Computed values

We ran r2SCAN meta-GGA on P diffusing interstitially in Si2N2O (Cmc2_1) (path: the lowest for long-range travel along one line, charge -1) (remark: not checked against measurements) and found that its lowest principal value of the elastic dipole difference, saddle point minus orientation-averaged ground state (positive = expansive) is -7.9 eV, its intermediate principal value of the saddle-point elastic dipole tensor relative to the orientation-averaged ground state (positive = expansive) is -5.3 eV and its largest principal value of the saddle-point elastic dipole tensor relative to the orientationally averaged ground-state dipole tensor (positive for lattice expansion) is 0.0 eV.
We ran rev-vdW-DF2 on r2SCAN+rVV10 geometries on one Ca atom on free-standing monolayer h-BN with a divacancy (remark: the same calculation in r2SCAN+rVV10 missed its lab check) and found that its E_ads at the most favorable site, referenced to the isolated atom, positive for binding is 6.47 eV, its ETS − E_free atom for penetration through the sheet is -4.23 eV, its ΔE at the most stable site, relative to an adatom on the defect-free sheet is -6.27 eV and its energy at the top of the pass-through path measured from the adatom state on the pristine monolayer is -4.02 eV.
We ran optB88-vdW//rev-vdW-DF2 on the Si/Ti-terminated (131) surface of C54-type TiSi2 with an adsorbed C6H6 layer (lattice constants a < b < c) (1.11 nm² cell) (remark: not checked against measurements; a forced packing, past saturation) and found that its ΔE_ads per adsorbate (mean, 3.6 nm^-2, negative = exothermic) is -0.59 eV.
When Ba on Ga's site in wurtzite GaN (P63mc) (charge -1, no free-carrier scattering, 1e20 defects/cm³) is calculated with PBEsol (partly with r2SCAN force constants) + T-matrix and Boltzmann transport (remark: the same calculation in r2SCAN missed its lab check on dopants that give free carriers; from a small supercell, whose images affect the defect strongly), the mean phonon-defect scattering rate τ⁻¹ at 1 THz from the mass perturbation VM alone is 0.050 ns⁻¹, the mean phonon-defect scattering rate τ⁻¹ at 1.5 THz from the mass perturbation VM alone is 0.29 ns⁻¹, the mean phonon-defect scattering rate τ⁻¹ at 2 THz from the mass perturbation VM alone is 1.2 ns⁻¹, the mean phonon-defect scattering rate τ⁻¹ at 3 THz from the mass perturbation VM alone is 15 ns⁻¹, the mean phonon-defect scattering rate τ⁻¹ at 4 THz from the mass perturbation VM alone is 64 ns⁻¹ and the mean phonon-defect scattering rate τ⁻¹ at 6 THz from the mass perturbation VM alone is 24 ns⁻¹.
When the model's only Hf atom bonded to six O and one Se in the amorphous HfO2 in a stack of a-HfO2/1L-WSe2 heterostructure is calculated with PBEsol on HSE06+D3(BJ) geometries (remark: atoms' shifts narrowly missed their lab check; one small model of the interface; the frozen core made Hf's shifts 21% too large in test molecules), the initial-state contribution to the Hf 4f binding-energy shift, measured from the mean line inside amorphous HfO2 is -0.04 eV.
We ran scalar-relativistic PBE0 on a pair of neutral Mn and Rb atoms in vacuum (lowest electronic state found, head-on collision, by centre-of-mass energy) (remark: not checked against measurements) and found that its minimum internuclear distance at a collision energy of 1000 eV is 0.574 Å and its minimum internuclear distance at a collision energy of 3000 eV is 0.3962 Å.
We ran B2GP-PLYP-D3(BJ)//ωB97X-D3(BJ) on the gas-phase ion-pair formation e⁻ + Hdmae → dmae⁺ (rearranged) + H⁻ + e⁻ (parent molecule: 2-dimethylaminoethanol, dmae: 2-dimethylaminoethoxyl radical) (remark: not checked against measurements) and found that its 0 K thermochemical limit for the reaction is 8.64 eV.
We ran RPBE on Y2Rh3Ge (R-3m) (remark: not checked against measurements) and found that its ballistic-limit conductance per cross-sectional area, current crossing the (0001) plane is 0.744 ×10¹⁵ S/m², its ballistic-limit conductance per cross-sectional area, current crossing the (10-10) plane is 0.424 ×10¹⁵ S/m², its ballistic-limit conductance per cross-sectional area, current crossing the (11-20) plane is 0.410 ×10¹⁵ S/m², its ballistic-limit conductance per cross-sectional area, current crossing the (10-11) plane is 0.482 ×10¹⁵ S/m² and its mean ballistic G/A, averaged over all planes is 0.544 ×10¹⁵ S/m².